Simulation summary

| formula | case | method | d_min(Si-Rh) [Å] | Si solute Bader net charge [e] | GB expansion along the plane normal, referenced to the clean GB [Å] |
|---|---|---|---|---|---|
| Si at the Σ9 (114)[1-10] symmetric tilt grain boundary in fcc Rh | substituting for Rh, 0.82 solute atoms per nm² | DFT-r2SCAN | 2.49 | 0.81 | -0.01 |